Simulation summary

When neutral antisite germanium on the titanium sublattice (11-fold site) in Ge2 Sb1 Ti5 (I4/mcm) (32-atom cell) is calculated with HSE06, the N(E) within ~0.4 eV of E$_F$ is 0.614 states/eV per atom.
We ran r²SCAN on neutral antisite titanium on the aluminum sublattice (site 1 of 3) in Al3 Cu2 Ti1 (Pm) (24-atom cell) and found that its N(E) within ~0.4 eV of E$_F$ is 0.445 states/eV per atom.
We ran LDA on Hf substituting for Y (site 1 of 2) in YSi3 (I4/mmm) (25% Hf) and found that its N(E) within ~0.4 eV of E$_F$ is 0.411 states/eV per atom.
We ran LDA on Ba2 Ir2 O9 Sr2 (P$\bar{3}$m1) and found that its N(E) within ~0.4 eV of E$_F$ is 0.558 states/eV per atom, its DOS spin polarization near E$_F$ is -5.15 % and its max. atomic spin moment m$_s$ is 0.938 Bohr magnetons.
When a palladium-for-platinum substitution in Ge1 Ir1 Pt1 (F$\bar{4}$3m) (1 in 8) is calculated with HSE06, the N(E) within ~0.4 eV of E$_F$ is 0.277 states/eV per atom.
When Co7Cu2Ag (Amm2) is calculated with GGA-PBEsol, the N(E) within ~0.4 eV of E$_F$ is 0.961 states/eV per atom, the DOS spin polarization near E$_F$ is -60.25 %, the max. atomic spin moment m$_s$ is 1.620 Bohr magnetons and the mixing enthalpy with respect to Amm2 Co$_7$Ag$_3$ and Amm2 Co$_7$Cu$_3$ is 6.760 meV atom⁻¹.
When Ba5 Ga2 In1 (Fmmm) is calculated with HSE06, the N(E) within ~0.4 eV of E$_F$ is 0.877 states/eV per atom.
We ran r²SCAN on Sr2PdAuIn4 (Amm2) and found that its N(E) within ~0.4 eV of E$_F$ is 0.383 states/eV per atom.
We ran vdW-DF-cx on a neutral platinum vacancy defect in Au1 Mg4 Pt1 Rh2 (R$\bar{3}$m) (32-atom cell) and found that its N(E) within ~0.4 eV of E$_F$ is 0.291 states/eV per atom.
We ran GGA-PBEsol on an aluminum-for-magnesium substitution (site 2 of 4) in Ag4 Ca3 Mg7 (C2/m) (1 in 21) and found that its N(E) within ~0.4 eV of E$_F$ is 0.526 states/eV per atom.
We ran r²SCAN+SOC on a lutetium-for-titanium substitution in Rh1 Ti2 (I4/mmm) (1 in 18) and found that its N(E) within ~0.4 eV of E$_F$ is 0.652 states/eV per atom.
We ran LDA on a neutral carbon interstitial in As1 La1 Pd1 Rh1 Sb1 (P4/nmm) (30-atom cell) and found that its N(E) within ~0.4 eV of E$_F$ is 0.461 states/eV per atom.
When Ag3 Ca4 Rh1 (R$\bar{3}$m) is calculated with GGA-PBEsol, the N(E) within ~0.4 eV of E$_F$ is 0.498 states/eV per atom.
We ran r²SCAN+SOC on a neutral nickel vacancy defect (next to 2 Ni and 6 Sn) in Ni3 Sn4 (R$\bar{3}$m) (28-atom cell) and found that its N(E) within ~0.4 eV of E$_F$ is 0.391 states/eV per atom.
When a molybdenum-for-vanadium substitution (site 2 of 3) in Ba5 O14 V5 (P$\bar{3}$m1) (1 in 5) is calculated with GGA-PBEsol, the N(E) within ~0.4 eV of E$_F$ is 0.383 states/eV per atom, the DOS spin polarization near E$_F$ is 45.04 %, the net spin magnetization integrated over the cell is 3.497 Bohr magnetons and the max. atomic spin moment m$_s$ is 1.521 Bohr magnetons.
When a germanium-for-silicon substitution (site 5 of 10) in Si5 Sn1 (P3m1) (1 in 30) is calculated with LAK, the N(E) within ~0.4 eV of E$_F$ is 0.058 states/eV per atom.
We ran GGA-PBEsol on Pd2 Se3 Te1 (Pc) and found that its N(E) within ~0.4 eV of E$_F$ is 0.570 states/eV per atom.
When Si substituting for Al (5-fold site) in CaZn2Al2 (Cmme) (1 in 12) is calculated with LDA, the N(E) within ~0.4 eV of E$_F$ is 0.323 states/eV per atom.
When Al substituting for Sn (next to 3 Si and 1 Sn) in Sn3Si5 (P3m1) (8.33% Al) is calculated with r²SCAN, the N(E) within ~0.4 eV of E$_F$ is 0.133 states/eV per atom.
When NbMo3 (P4/mmm) is calculated with HSE06, the N(E) within ~0.4 eV of E$_F$ is 0.410 states/eV per atom.
When neutral antisite cobalt on the aluminum sublattice (next to 6 Al, 4 Ni and 4 Ru) in Al6 Co1 Ni2 Ru3 (Amm2) (24-atom cell) is calculated with GGA-PBEsol, the N(E) within ~0.4 eV of E$_F$ is 0.631 states/eV per atom, the DOS spin polarization near E$_F$ is -13.73 %, the net spin magnetization integrated over the cell is 2.19 Bohr magnetons and the max. atomic spin moment m$_s$ is 1.430 Bohr magnetons.
When a titanium-for-indium substitution in Bi2Te3-type In$_2$Te$_3$ (1 in 14) is calculated with HSE06+D3(BJ), the N(E) within ~0.4 eV of E$_F$ is 0.177 states/eV per atom.
We ran GGA-PBEsol on an oxygen-for-carbon substitution in Al1 C2 Nb4 Zn1 (P$\bar{6}$m2) (1 in 8) and found that its N(E) within ~0.4 eV of E$_F$ is 0.462 states/eV per atom.
We ran HSEsol on Ca3 Cu7 Ga2 (C2/m) and found that its N(E) within ~0.4 eV of E$_F$ is 0.377 states/eV per atom.